With PBEsol, we obtain for the (11-20) surface of Zn2STe (R3m) (8.1 Å film) a calculated electronic band gap of 1.9 eV. In experiments on bulk ZnS0.5Te0.5 (alloy), the band gap is 2.36 eV.
Calculations on the (010) surface plane of magnesium cadmium oxide (MgCd3O4) (Amm2, No. 38) (4.3 Å film) with LDA yield an electron work function of 5.5 eV.
With PBE, we obtain for the neutral Cu_{Zn} defect in copper zinc oxide (CuZnO2) (Pmma, No. 51) (32-atom cell) a density of states within about 0.4 eV of the Fermi energy of 0.327 states/eV per atom.
Calculations on the P_{Si} defect (next to 3 Si and 1 Sn) in tin silicide (SnSi3) (R3m, No. 160) (1 in 21) with PBEsol yield a unit-cell parameter a of 4.041 Å, a unit-cell parameter c of 19.75 Å, a mean dopant–neighbour distance over the 4 closest atoms of 2.477 Å and a relative change in volume per atom of -0.280 %.
With CHGNet 0.3.0 (machine-learned potential), we obtain for strontium cobalt arsenide (SrCo2As2) (I4/mmm, No. 139) a cell volume per atom of 19 A^3/atom.
Calculations on the (010) surface plane of Al2GeO7Si (Cm, No. 8) (7.8 Å film) with r²SCAN yield a conduction band minimum below the vacuum level of 4.0 eV.
Calculations on sodium tantalum sulfide (NaTaS3) (Pm-3m, No. 221) with LDA yield a calculated electronic band gap of 0.0 eV.
Calculations on Lu2VAsS8 (I-4m2) with r²SCAN (remark: doubtful: the cell and its end members may not have kept one structure) yield a ΔH_mix relative to LuVS4 (I41/amd) and LuAsS4 (I41/amd) of -1.576 meV per atom.
With r²SCAN, we obtain for the neutral V_{Ta} defect in sulvanite-type Cu3S4Ta (32-atom cell) a mean radial shift ⟨Δr⟩ of the defect's first neighbours (negative if inward) of -0.112 Å and a largest displacement of a host atom of 0.203 Å.
Calculations on a free-standing 2D crystal of Ge2Sb2Se5 (P-3m1, No. 164) (2 layers) with r²SCAN+rVV10 yield a cleavage energy Ecl of 0.3 J/m^2.
With PBE, we obtain for the (100) surface of Y2ScInN4 (I4/mmm) (11.9 Å film) an IP of 3.5 eV.
With r²SCAN, we obtain for the (110) surface of NbZrCN (P4/mmm) (4.5 Å film) a density of states within about 0.2 eV of the Fermi energy of 0.416 states/eV per atom.